Computed values

PBEsol predicts that Au3Pd8 in C2/m has a N(E) within ~0.4 eV of E_F of 1.431 states/eV per atom.
r2SCAN+rVV10 gives a W_{Se}^{0} center (site 1 of 2) in W4NbS8Se2 in Cm (periodic cell with 30 atoms) (remark: doubtful: the average over energy may be far from the value at the Fermi level itself, and can even change the other way) a N(E) within ~0.4 eV of E_F of 0.227 states/eV per atom.
PBEsol predicts that PbSr4S5 in I4/m has a total (electronic + ionic) dielectric constant of 24.9.
HISS predicts that an In_{Ti} center in MAX-phase GaTi2N (In doping level: 25%) has a N(E) within ~0.4 eV of E_F of 0.303 states/eV per atom.
PBEsol gives the (0001) surface plane of Sn2V in P6_422 (7.3 Å thin film) an E_surf of 1.07 J/m2.
SevenNet-l3i5 (machine-learned potential) predicts that FeZnYO6 in P312 has a bulk modulus of 109 GPa.
SevenNet-l3i5 (machine-learned potential) gives Mg2AuAg in Fm-3m a V/N of 18.2 Å^3/atom.
MACE-MPA-0 (machine-learned potential) predicts that the (11-20) surface of Sc4InAl in P-6m2 (7.4 Å film) has an E_surf of 1.12 J/m2.
HSEsol gives the (110) surface plane of Pt5Ru in P4/mmm (7.7 Å thin film) an E_vac − E_F of 5.72 eV.
BEEF-vdW predicts that Au6LaSi2 in P4/mmm has a N(E) within ~0.4 eV of E_F of 0.378 states/eV per atom.
r2SCAN gives gallium-site vanadium in delafossite GaCuO2 (V doping level: 25%) a lattice parameter a of 2.998 Å, a c-axis lattice parameter of 17.12 Å, a mean dopant–neighbour distance over the 6 closest atoms of 2.024 Å and a relative variation of the volume per atom of 1.215 %.
HSE06 gives a Vac_{O}^{0} center in PtBa4O6 in R-3c (periodic cell with 44 atoms) a maximum host-atom displacement of 0.605 Å.
PBEsol gives a Pb_{Al} center in AlZn2LiO4 in I-42m (sublattice concentration 1/5) a calculated max. energy gap near E_F of 1.218 eV and a calculated highest occupied to lowest unoccupied eigenvalue gap of 0.000 eV.
PET-OMat-S (machine-learned potential) predicts that an Ag_{Pt} center in PtLa4 in I4/m (sublattice concentration 1/5) has a substitutional energy of 1.63 eV.
r2SCAN predicts that MnSc2MgO6 in R-3 has a largest single-site spin moment (m_max) of 2.631 Bohr magnetons.
PET-OMAD-S (machine-learned potential) gives a Vac_{Pt}^{0} center in PtIr2Zr in P4/mmm (32-atom cell, μ_i = μ_i(pure element)) an E_f of 3.09 eV.
r2SCAN gives the (010) surface of Mn2ZrWO8 in Cmmm (3.5 Å film) (remark: not the ground state) a magnetic moment of 0.67 μ_B/atom.
As measured, bulk HfO2 (amorphous) has a band gap of 5.7 eV (electron energy loss spectroscopy). HSE06 predicts that the (010) surface of cotunnite HfO2 in Pnma (6.6 Å film) has a calculated bandgap of 6.56 eV.
optPBE-vdW gives Fe2Sr2BaSi4O14 in C2 a largest single-site spin moment (m_max) of 3.853 Bohr magnetons.
r2SCAN gives a Ru_{Ir} center in IrFe7 in P4/mmm (sublattice concentration 1/4) a N(E) within ~0.4 eV of E_F of 0.704 states/eV per atom, a spin polarization ratio near the Fermi energy of -40.35 %, a total spin magnetic moment of the cell of 79.31 Bohr magnetons and a largest single-site spin moment (m_max) of 2.901 Bohr magnetons.
r2SCAN+D3(BJ) gives Zr3Te2 in I4/mmm a lattice parameter a of 3.747 Å and a c-axis lattice parameter of 18.08 Å.
r2SCAN+D3(BJ) gives a Vac_{Pt}^{0} center (next to 6 Se) in Pt3Nb2S8Se2 in P-3m1 (periodic cell with 45 atoms) (remark: doubtful: the cells may differ in a second way, such as a distortion that only some of them made, so their differences needn't come from the stated change) a N(E) within ~0.4 eV of E_F of 0.294 states/eV per atom.
HSE06 predicts that the (11-20) surface plane of Al4Ni2IrRu in R-3m (6.2 Å thin film) (remark: doubtful: it includes the strain energy of another functional's geometry) has an E_surf of 1.86 J/m2.
In experiments on undoped Mg3V2O8 (Cmce), the optical gap is 3.85 eV (fundamental absorption boundary, optical absorption). r2SCAN predicts that Pb substituting for Mg (site 2 of 2) in Mg3V2O8 in Cmce (1 in 6) has a calculated max. energy gap near E_F of 2.379 eV and a calculated highest occupied to lowest unoccupied eigenvalue gap of 2.379 eV.